First-principles data

Al2 As1 B2 N3 in Cm, No. 8; r²SCAN; E_f -0.65 eV per atom
Ag1 Ir2 Mg6 in P-3m1, No. 164, (11-20) facet, slab thickness = 6.8 Å; r²SCAN; density of states within about 0.2 eV of the Fermi energy 0.449 states/eV per atom